According to HSE06, Zn at the La position in hexagonal La₂O₃ (space group P-3m1) (net spin 2 μB at charge +1 and 1 μB at charge 0) (remark: the same atoms are lower as another defect; such energies were too low in their lab check) has a vertical photoluminescence energy for electron capture at charge +1 of 3.45 eV.

According to r2SCAN, an In atom (bonded to 5 O; to 4 O without the defect; 2.63 Å from the defect) at interstitial H (charge -1; as a hydroxyl; nearest metals Zn at 2.2 Å, Zn at 2.3 Å, In at 2.5 Å, In at 2.6 Å and In at 2.7 Å) in a-InGaZnO₄ obtained at a quenching rate of 270 K ps⁻¹ (remark: not checked against measurements; a learned potential made the glass; metals trap two of the electrons, and in HSE06 such forms are almost never as stable as charge +1; includes a lasting rearrangement of the glass; without the cell's charged background, about 0.2 eV higher per unit of positive charge; with the core hole its sign may differ) has an initial-state chemical shift of the In 1s binding energy from its mean in the defect-free film of -0.16 eV and an initial-state contribution to the In 1s binding energy shift, referenced to the same atom with no defect present of -0.29 eV.

At the optB88-vdW//r2SCAN+rVV10 level, the reaction HfCp(NMe2)3 → C11H22HfN3* + H* (by C-H scission; HfCp(NMe2)3 = (cyclopentadienyl)tris(dimethylamido)hafnium) at a full inhibitor layer of 1-hexyne (bound by BuCCH → C6H9* + ½ H2; 6.1 per nm²), less one molecule per cell, on clean (111) surface of copper (1.48 nm² cell) (remark: not checked against measurements; a surface atom is drawn up, over an unknown barrier; from a constrained structure, not a true saddle) shows an ETS − E(separated reactants) of 2.30 eV, an activation barrier relative to the adsorbed state of 3.25 eV and a ΔETS, inhibited minus uninhibited surface, each at its best site of 2.84 eV.

At the r2SCAN level, defect complex V_O + 2 H near the heterointerface of an amorphous Al₂O₃ film on amorphous InGa₃Zn₂O₈ (1.1 Å into the amorphous InGa3Zn2O8 from interface 1) (remark: one site in one model; a lower structure may be missing; the passivant doesn't stay bonded at the defect; includes a wider rearrangement of the stack; not checked against measurements) shows a passivation reaction energy at the midgap Fermi level of amorphous InGa₃Zn₂O₈, chemical potential set by H₂ molecules (negative if exothermic) of -1.75 eV.

According to transition-state theory on r2SCAN+rVV10, the reaction Si-O + NH3 → Si-NH2 + H-O of one molecule with one Si-O bond in SiO₂ in the amorphous state (at one 1.63 Å bond picked for a low transition state, with the attacked Si bonded to 4 O, and the leaving O to 2 Si at an angle of 143° to the bond) (remark: not checked against measurements; a learned potential made the glass; other bonds change too; includes the molecule's move from another atom, where it may react more easily; no tunnelling or back reaction) has a log10(A/s⁻¹) at 25 °C (ZPE term included in A) of 14.1, a log₁₀ of the elementary-step rate constant in s⁻¹ once the molecule has reached the bond, at 400 °C of 5.8, a log10(A/s⁻¹) at 400 °C (ZPE term included in A) of 13.2, a log₁₀ of the elementary-step rate constant in s⁻¹ once the molecule has reached the bond, at 900 °C of 8.7 and a log10(A/s⁻¹) at 900 °C (ZPE term included in A) of 13.0.

According to binary-encounter-Bethe (BEB) theory on Hartree-Fock orbitals with an ωB97M-V threshold, gaseous Mg(OAc) (name: (acetato)magnesium) (remark: not checked against measurements) has a total electron ionization cross section at 8 eV of 0.426 Å², a total electron ionization cross section at 10 eV of 1.05 Å², a total electron ionization cross section at 12 eV of 1.53 Å², a total electron ionization cross section at 15 eV of 2.32 Å², a total electron ionization cross section at 20 eV of 4.03 Å² and a total electron ionization cross section at 30 eV of 6.71 Å².

At the r2SCAN+rVV10 level, atomic chlorine adsorbed on the GaN(10-10) surface with one OH on each topmost Ga atom and one H on each topmost N atom (coverage 1.01 per nm²) (remark: not checked against measurements) shows an energy of adsorption, negative when adsorption is favorable of -0.96 eV and an E(adsorbate/surface) − E(surface) − ½E(Cl₂) of 0.35 eV.

At the PBEsol level, cubic AlAs (space group F-43m) (in tension along [110], other stresses relaxed) (remark: not checked against measurements) shows a critical engineering strain εc at peak tensile stress of 20 %.

According to PBE0-D3(BJ)//ωB97X-D3(BJ), gaseous Mg(tBu)Cl (name: (tert-butyl)chloromagnesium) (remark: not checked against measurements) has a vertical ionisation energy (VIE) of 8.26 eV, an adiabatic ionisation potential (AIP) of 7.49 eV, a vertical electron affinity (VEA) of 0.17 eV, an adiabatic electron affinity (AEA) of 0.79 eV and an E(neutral) − E(anion) at the anion's equilibrium geometry of 1.33 eV.

According to r2SCAN with HSE06 band edges, Fe in an interstitial position in wurtzite AlN (in the growth that favours it most, with chemical potentials relative to the elements of 0 eV for Fe) (remark: a lower state may be missing; not checked against measurements) has a formation energy at the VBM for charge state +2 of 0.74 eV, a formation energy at the VBM for charge state +1 of 3.15 eV, a formation energy at the VBM for charge state 0 of 6.93 eV, a formation energy at the VBM for charge state -1 of 12.43 eV, a formation energy at the VBM for charge state -2 of 18.42 eV and a defect formation enthalpy with the Fermi energy at midgap of 5.95 eV.

At the LDA level, r-TiO₂ (rutile phase) ((100) film strained 25% of the way to the lattice of SnO2, space group Pnn2) (remark: not checked against measurements) shows a deformation energy vs. the unstressed lattice of 24.4 meV per formula unit, a ⟨σ∥⟩ (tension positive) of 6.1 GPa, a film in-plane strain set through the basal cell parameter (positive in tension) of 0.95 % and an in-plane epitaxial strain applied through c (positive for tension) of 2.34 %.

At the r2SCAN level, the recoil ejection of Cl from the surface of (100) face of silicon, 2×1 reconstructed and covered with one hydrogen per dimer atom, after gaining 1.7 HCl units per square nanometer (kick along the outward normal to the Cl atom, which has 1 Cl-Si bond to the surface and is outermost, 1.18 nm² cell at 0 K) shows a d(Cl–Si) for the bond to the surface before the kick of 2.08 Å and a pre-kick Bader charge of the kicked Cl of -0.75 e.

According to HSE06 on r2SCAN geometries, an O atom (neighbours Ga at 1.88 Å (which has 4 O), Zn at 2.01 Å (4 O), Ga at 2.05 Å (6 O), Ga at 2.17 Å (4 O); 2.97 Å from the defect) at an O vacancy holding one H (charge 0; as H on metal; the missing O was bonded to 3 Ga and 1 Zn; nearest metals Ga at 1.6 Å, Ga at 1.9 Å, Ga at 2.3 Å, Zn at 2.7 Å and Ga at 3.4 Å) in amorphous Ga-Zn-O with Ga:Zn = 5:1 (remark: a learned potential made the glass; this form is never the stable one in HSE06) has an integrated s spin density within the atom's PAW sphere of 0.004 electrons and an atomic p spin population (PAW sphere) of 0.036 electrons.

According to rev-vdW-DF2, Mo(111) with adsorbed SiH₂ (remark: this method missed its lab check) has an E_form using SiH₄ gas and H₂ gas as references of -2.26 eV.

According to ωB97M-V//ωB97X-D3(BJ), the gas-phase dissociation Sn(iPr)(NMe2)2⁺ → Sn(NMe2)2⁺ + iPr (remark: not checked against measurements) has a D(0 K) of 1.79 eV.

At the ωB97M-V//ωB97X-D3(BJ) level, gaseous MnCpF (name: (cyclopentadienyl)fluoromanganese) (remark: a ground state's spin is unsure; the ion may have a lower form) shows a weight of Mn-centered 4s orbitals in the relaxed anion's excess-electron orbital of 65 %, a weight of F-centered 2p orbitals in the relaxed anion's excess-electron orbital of 5 %, a portion of the geometry-optimised anion's extra-electron orbital falling outside the shells occupied in the free atoms of 22 % and a r.m.s. radius of the attached electron's orbital in the geometry-optimised anion of 2.2 Å.

At the PBE0-D3(BJ)//ωB97X-D3(BJ) level, the gas-phase dissociative ionization e⁻ + InS → In⁺ + S + 2 e⁻ (remark: not checked against measurements) shows a minimum energy thermochemically required for the reaction at 0 K of 8.91 eV.

At the scalar-relativistic CCSD(T) level, an isolated system of one neutral neon atom and one neutral gold atom (lowest electronic state found, relative to the separate atoms) (remark: not checked against measurements) shows a pair interaction energy at an interatomic distance of 0.7 Å of 385.0 eV, a pair interaction energy at an interatomic distance of 0.8 Å of 235.1 eV, a pair interaction energy at an interatomic distance of 0.9 Å of 147.2 eV, a pair interaction energy at an interatomic distance of 1 Å of 93.28 eV, a pair interaction energy at an interatomic distance of 1.1 Å of 59.76 eV and a pair interaction energy at an interatomic distance of 1.2 Å of 37.80 eV.

At the PBE0-D3(BJ)//ωB97X-D3(BJ) level, the gas-phase reaction HF + Si(CH3)(OSiH3)3 → CH4 + SiF(OSiH3)3 (second reactant: a molecular model of a methyl; surface modeled: a low-k organosilicate) (remark: not checked against measurements) shows a ΔH‡(298 K) relative to separated reactants on the singlet surface of 133.1 kJ/mol.

According to ωB97X-D3(BJ), gaseous CF2Br2⁻ (doublet, anion of: dibromodifluoromethane) has a vibrational zero-point energy of 0.258 eV, a harmonic frequency of the softest vibrational mode of 56 cm-1 and a highest harmonic vibrational frequency of 1107 cm-1.

At the r2SCAN+rVV10 level, a substrate-free HfO₂ film with a thickness of 6 cation layers, cut parallel to the (001) plane of the polar Pca21 crystal (polar axis c, at +3% biaxial strain, bare, faces named by its polarization as cut) (remark: not checked against measurements; the film left that phase as it relaxed, and what it became depends on the search) shows a mean Bader charge of the cations in cation layer 1 from the face the polarization points toward of 2.57 e, a mean Bader charge of the cations in cation layer 2 from the face the polarization points toward of 2.64 e, a mean Bader charge of the cations in cation layer 3 from the face the polarization points toward of 2.65 e, a mean Bader charge of the cations in cation layer 4 from the face the polarization points toward of 2.65 e, a mean Bader charge of the cations in cation layer 5 from the face the polarization points toward of 2.64 e and a mean Bader charge of the cations in cation layer 6 from the face the polarization points toward of 2.57 e.

According to r2SCAN, diffusion of the interstitial H along the Σ3 (111)[1-10] symmetric tilt grain boundary in CsCl-type RhAl (remark: not checked against measurements) has a ΔE_seg (reference: same defect in bulk RhAl, negative = segregation favored) of -0.94 eV.

According to ωB97M-V//ωB97X-D3(BJ), the gas-phase dissociative ionization e⁻ + MoO2Cl2(NHMe2) → MoOCl2(NHMe2) + O⁺ + 2 e⁻ (remark: not checked against measurements; a ground state's spin is unsure) has a minimum energy thermochemically required for the reaction at 0 K of 19.08 eV.

At the r2SCAN level, Co substituting for Mo at the (112)[1-10] symmetric tilt grain boundary in C11b MoSi2 (1.22 solute atoms per nm²) (remark: not checked against measurements) shows an E_seg (best site, relative to the matching site in bulk MoSi₂, negative if bound) of -0.57 eV.